Calculated properties

When triclinic C4H10Br2CuN10 (space group P-1) (external pressure of 8 GPa) is calculated with r2SCAN+D3(BJ) (remark: doubtful), the effective mass of electrons is 4.83 mₑ.
We ran DFT (LDA) on CdZrF6 (space group Cmme) and found that its effective mass of electrons is 0.64 mₑ.
When RbKCuP (space group P21/m) is calculated with DFT-r2SCAN, the effective mass of electrons is 0.41 mₑ.
We ran DFT-r2SCAN on monoclinic SnWO5 (space group C2) (uniaxially strained by +3% along [010], zero transverse strain) and found that its effective mass of electrons is 1.47 mₑ.
When C9H14I6N2O4 (space group P21) is calculated with r2SCAN+D3(BJ), the effective mass of electrons is 2.06 mₑ.
We ran rVV10 on C10H12As2O4 (space group P-1) and found that its effective mass of electrons is 1.95 mₑ.
When TlAlF6 (space group R-3) is calculated with WC, the effective mass of electrons is 0.67 mₑ.
We ran rVV10 on triclinic C14H12Br4 (space group P-1) (external pressure of 1.5 GPa) and found that its effective mass of electrons is 0.85 mₑ.
When orthorhombic Sr3ZnO4 (space group Amm2) is calculated with DFT (LDA), the effective mass of electrons is 0.38 mₑ.
We ran DFT-r2SCAN on rhombohedral Ba4N2HCl (space group R-3m) and found that its effective mass of electrons is 0.74 mₑ.
We ran DFT-HSE06 on rhombohedral lanthanum gallium oxide and found that its effective mass of electrons is 0.48 mₑ.
We ran HLE17 on tetragonal Pb2Cu2ZnO2S2 (space group I4/mmm) and found that its effective mass of electrons is 0.39 mₑ.
We ran r2SCAN+D3(BJ) on orthorhombic dinitrogen monoxide (N2O) (space group Pnma) (external pressure of 6 GPa) (remark: doubtful) and found that its effective mass of electrons is 1.96 mₑ.
When triclinic CsSe3 (space group P-1) (uniaxially strained by +2.4% along [001], zero transverse strain) is calculated with DFT (LDA), the effective mass of electrons is 1.04 mₑ.
When chalcopyrite silver aluminum disulfide (space group I-42d) (+3% shear, axes [110] and [001]) is calculated with vdW-DF2, the effective mass of electrons is 0.21 mₑ.
When PbGeBr4 (space group P2/m) is calculated with r2SCAN+rVV10+SOC, the effective mass of electrons is 0.41 mₑ.